According to r2SCAN-D4//ωB97X-D3(BJ), the gas-phase dissociative ionization e⁻ + GaF3(thf) → GaF2(thf)⁺ + F + 2 e⁻ (thf: tetrahydrofuran) (remark: not checked against measurements) has a thermodynamic threshold (T = 0 K) of 12.38 eV.
According to r2SCAN-D4//ωB97X-D3(BJ), the GeH2F⁻ + F dissociation channel of electron attachment to an isolated GeH2F2 molecule (remark: not checked against measurements) has a thermodynamic threshold (T = 0 K) of 3.49 eV.
According to ωB97M-V//ωB97X-D3(BJ), the gas-phase dissociative ionization e⁻ + Hf(NH2)(NMe2)2 → Hf(NH2)(NMe2)⁺ + NMe2 + 2 e⁻ (remark: not checked against measurements) has a thermodynamic threshold (T = 0 K) of 9.80 eV.
At the ωB97M-V//ωB97X-D3(BJ) level, the PbCl⁻ + Cl dissociation channel of electron attachment to an isolated PbCl2 molecule (remark: not checked against measurements) shows a thermodynamic threshold (T = 0 K) of 2.17 eV.
At the r2SCAN-D4//ωB97X-D3(BJ) level, the gas-phase dissociative ionization e⁻ + SiH3(CH2tBu) → SiH2(CH2tBu) + H⁺ + 2 e⁻ (remark: not checked against measurements) shows a thermodynamic threshold (T = 0 K) of 17.31 eV.
At the B2GP-PLYP-D3(BJ)//ωB97X-D3(BJ) level, the gas-phase ion-pair formation e⁻ + Ru(C2Me2)(CO)4 → Ru(C2Me2)(CO)3⁻ + CO⁺ + e⁻ (C2Me2: 2-butyne) (remark: not checked against measurements) shows a thermodynamic threshold (T = 0 K) of 13.60 eV.
At the B2GP-PLYP-D3(BJ)//ωB97X-D3(BJ) level, the electron-induced loss of a singly charged chlorine cation from gas-phase ScFCl2 leaving neutral ScFCl and 2 free electrons (remark: not checked against measurements) shows a thermodynamic threshold (T = 0 K) of 18.12 eV.
At the B2GP-PLYP-D3(BJ)//ωB97X-D3(BJ) level, the gas-phase dissociative ionization e⁻ + SiF2(OtBu) → SiF(OtBu)⁺ + F + 2 e⁻ (remark: not checked against measurements) shows a thermodynamic threshold (T = 0 K) of 13.48 eV.